{"formula": "LaVON", "sg": "P4/nmm, #129", "xc": "r²SCAN", "VLT (10 nm film) [%]": 58}
{"formula": "Fe2Rh4ZnGa", "sg": "P4/mmm, #123", "xc": "r²SCAN + spin-orbit coupling", "local orbital moment on Rh for spin quantisation along the c axis [μB]": 0.032, "orbital moment per Rh atom (M ∥ a) [μB]": 0.032}